DFT results

1. Au5CuSn6 [#164], neutral Sn monovacancy (site 1 of 3), 36-atom host supercell: r2SCAN density of states N(E) averaged over approximately E_F ± 0.4 eV 0.341 states/eV per atom
2. NbWS3Se [#1]: r2SCAN+D3(BJ)+SOC density of states N(E) averaged over approximately E_F ± 0.4 eV 0.420 states/eV per atom
3. Zr4Al2CN [#164], Ta dopant on a Zr site (next to 3 N), 1/16 substitution: r2SCAN density of states N(E) averaged over approximately E_F ± 0.4 eV 0.361 states/eV per atom
4. MnP-type palladium monosilicide, neutral Pd self-interstitial, 32-atom host supercell: r2SCAN density of states N(E) averaged over approximately E_F ± 0.4 eV 0.253 states/eV per atom
5. GaAl [#166], Sn dopant on a Ga site, doped with 25% tin: PBE (remark: doubtful: the k-mesh, or the interpolation on it, may be too coarse) density of states N(E) averaged over approximately E_F ± 0.4 eV 0.406 states/eV per atom
6. W2CoNi [#47]: PBEsol density of states N(E) averaged over approximately E_F ± 0.4 eV 0.779 states/eV per atom
7. NaAg3F4 [#221]: PBE+D3(BJ) (remark: doubtful) density of states N(E) averaged over approximately E_F ± 0.4 eV 0.089 states/eV per atom
8. Nb6AlIn [#200]: PBE+SOC density of states N(E) averaged over approximately E_F ± 0.4 eV 1.287 states/eV per atom
9. indium monobismuthide [#129]: r2SCAN+D3(BJ) density of states N(E) averaged over approximately E_F ± 0.4 eV 0.279 states/eV per atom
10. Sn4As3P [#221], S dopant on a P site, 1/4 substitution: PBEsol density of states N(E) averaged over approximately E_F ± 0.4 eV 0.374 states/eV per atom
11. NaAgSc2Te4 [#123], I dopant on a Te site (next to 2 Ag and 4 Sc), 1/16 substitution: LDA density of states N(E) averaged over approximately E_F ± 0.4 eV 0.323 states/eV per atom
12. PtCuAl4 [#97], Sn dopant on an Al site, 1/16 substitution: PBE density of states N(E) averaged over approximately E_F ± 0.4 eV 0.365 states/eV per atom
13. HfNbAlC [P-3m1], neutral Hf vacancy, 32-atom cell: r2SCAN density of states N(E) averaged over approximately E_F ± 0.4 eV 0.454 states/eV per atom
14. VFeN2 [P-4m2], Mn substituting for V, 1 in 8: PBEsol density of states N(E) averaged over approximately E_F ± 0.4 eV 0.809 states/eV per atom, electron spin polarization in an energy window around E_F -0.20 %, maximum local spin moment 0.069 Bohr magnetons
15. PbSn [#216], neutral Sn monovacancy, 32-atom host supercell: RPBE (remark: doubtful) density of states N(E) averaged over approximately E_F ± 0.4 eV 0.454 states/eV per atom
16. Zn3BN3 [#123]: PBE density of states N(E) averaged over approximately E_F ± 0.4 eV 0.055 states/eV per atom
17. In3AsSb2 [#164], neutral H at an interstitial site, 24-atom host supercell: r2SCAN+rVV10 density of states N(E) averaged over approximately E_F ± 0.4 eV 0.398 states/eV per atom
18. Pt3Sn [R-3m]: revPBE density of states N(E) averaged over approximately E_F ± 0.4 eV 0.307 states/eV per atom
19. MoSi3C4 [#156], neutral C monovacancy (site 3 of 4), 32-atom host supercell: LDA density of states N(E) averaged over approximately E_F ± 0.4 eV 0.350 states/eV per atom
20. Re2N [#194], O dopant on a N site, 1/8 substitution: PBE density of states N(E) averaged over approximately E_F ± 0.4 eV 0.372 states/eV per atom
21. TaNbB2 [#38], Cl dopant on a B site (site 1 of 2), doped with 12.5% chlorine: PBEsol density of states N(E) averaged over approximately E_F ± 0.4 eV 0.389 states/eV per atom
22. MgCNi3 [Pm-3m], neutral Mg vacancy, 35-atom cell: r2SCAN (remark: doubtful) density of states N(E) averaged over approximately E_F ± 0.4 eV 0.634 states/eV per atom, electron spin polarization in an energy window around E_F -14.66 %
23. zirconium sulfocarbide MAX phase, Cl dopant on a S site, 1/8 substitution: PBEsol density of states N(E) averaged over approximately E_F ± 0.4 eV 0.247 states/eV per atom
24. fluorite-type CoSi2 [Fm-3m], neutral H interstitial, 24-atom cell: PBEsol density of states N(E) averaged over approximately E_F ± 0.4 eV 0.308 states/eV per atom
25. PdNi [#166]: PBEsol density of states N(E) averaged over approximately E_F ± 0.4 eV 1.462 states/eV per atom, electron spin polarization in an energy window around E_F -60.75 %, maximum local spin moment 0.810 Bohr magnetons
26. Ge3C [#12], Sb dopant on a Ge site (4-fold site), doped with 3.33% antimony: r2SCAN density of states N(E) averaged over approximately E_F ± 0.4 eV 0.095 states/eV per atom
27. PdTeSe [P3m1]: r2SCAN density of states N(E) averaged over approximately E_F ± 0.4 eV 0.406 states/eV per atom
28. Mg3Hf3Tl2 [#38], neutral Mg on the Tl site (site 1 of 2), 32-atom host supercell: PBE density of states N(E) averaged over approximately E_F ± 0.4 eV 0.630 states/eV per atom
29. Au5Sn [#155], Cu dopant on an Au site (next to 9 Au and 3 Sn), doped with 20% copper: r2SCAN density of states N(E) averaged over approximately E_F ± 0.4 eV 0.258 states/eV per atom
30. D022 VNi3 [#139]: PBE density of states N(E) averaged over approximately E_F ± 0.4 eV 0.883 states/eV per atom
31. delta′-dititanium nitride, neutral H at an interstitial site, 30-atom host supercell: LDA density of states N(E) averaged over approximately E_F ± 0.4 eV 0.498 states/eV per atom
32. Fe5Co4Ni [#123]: r2SCAN density of states N(E) averaged over approximately E_F ± 0.4 eV 0.593 states/eV per atom, electron spin polarization in an energy window around E_F -58.21 %, maximum local spin moment 3.001 Bohr magnetons